## trigonal CsKUF6 [P312]
r2SCAN+U results
saturation magnetisation μ_0M_s: 0.10 T

## Sc6Ge2SeS3 [C2/m]
DFT-r2SCAN results
mean Sc Bader volume: 11.1 Å³
mean Ge Bader volume: 29.2 Å³
mean Se Bader volume: 28.4 Å³
mean S Bader volume: 26.1 Å³